Simulation summary

crystal; symmetry; system; theory; remark; result
Ti4WB2HTe (001); No. 140; another cut of the same face; r2SCAN; -; surface energy γ 1.31 J m⁻²
niobium molybdenum telluride NbMoTe4; No. 31; -; r2SCAN+D4; -; "modulus of rigidity 21 GPa; elastic modulus (E) 54 GPa"
HfTaBC; No. 63; -; r2SCAN; -; ΔH_f -0.92 eV atom⁻¹
NdPt3Be2 intermetallic; No. 62; -; r2SCAN; -; ΔH_f -0.82 eV atom⁻¹
TlFe(CO3)(SeO3); No. 148; (0001) face; r2SCAN+U+rVV10; -; surface energy γ 0.30 J m⁻²
lead rhodium sulfide Pb15RhS32; No. 1; (10-1) face; r2SCAN; -; surface energy γ 0.28 J m⁻²
mercury cadmium palladium oxide Hg8Cd7PdO16; No. 14; (021) face; r2SCAN; may be polar; surface energy γ 0.44 J m⁻²
BaLuYSn2Se; Pmmn; -; r2SCAN+rVV10; -; ΔH_f -1.27 eV atom⁻¹